Calculated properties

With r2SCAN, we obtain for cadmium orthosilicate (Cd2SiO4) (Pnma, No. 62) an E_form of -2.07 eV per atom.
With HSE06, we obtain for the lithium magnesium zirconium oxide Li2MgZrO4 (Imm2, No. 44) a calculated min. direct gap of 5.03 eV and a calculated band gap with SOC of 4.78 eV.
With LDA, we obtain for the (001) facet of intermetallic MoIrPt7 (Fmm2, No. 42) a γ_surf of 2.32 J m-2.
Calculations on HfW2N4 (Pbcn) with r2SCAN yield an E_form of -1.15 eV per atom.
With r2SCAN+U, we obtain for Mg4Fe7VS8O32F8 (P-1, No. 2) an E_form of -2.06 eV per atom.
With r2SCAN, we obtain for the (201) facet of calcium magnesium oxide Ca3MgO4 (Cmmm, No. 65) an ionization potential of 4.31 eV.
With r2SCAN+U, we obtain for Hf3W2P6O24 (R3, No. 146) an E_form of -2.77 eV per atom.
With r2SCAN, we obtain for intermetallic ErIr2Al3 (P6/mmm, No. 191) an E_form of -0.97 eV per atom.
Calculations on NaAg3O4 (Pm-3n) with r2SCAN yield a theoretical density of 6.73 g/cc, a formation energy ΔE_cp relative to the most competing phases of -29 meV/atom, a cohesive energy E_c of 3.14 eV per atom and a density of states at the Fermi energy of 0.37 per eV per atom.
Calculations on caesium graphite (CsC8) (Fddd, No. 70) with r2SCAN yield a cell volume per atom of 14.1 Å³/atom.
Calculations on Ni3GeTe2 (P6_3/mmc, No. 194) with PBEsol yield a cell volume per atom of 17.7 Å³/atom.
With r2SCAN, we obtain for the lutetium aluminum boride LuAl23B48 (R-3m, No. 166) a net spin moment of 0.00 μB/atom.
With r2SCAN+rVV10, we obtain for Ta8BiTe (I4mm) a net spin moment of 0.00 μB/atom.
Calculations on the (10-12) facet of hexagonal digallium trisulfide (P6_1, No. 169) with r2SCAN yield a γ_surf of 0.47 J m-2.
Calculations on the lithium molybdenum indium phosphide LiMoIn26P26 (F-43m, No. 216) with r2SCAN+rVV10 yield an E_form of -0.22 eV per atom.
Calculations on SnSc2La2GeO (C2/m, No. 12) with r2SCAN yield a net spin moment of 0.25 μB/atom.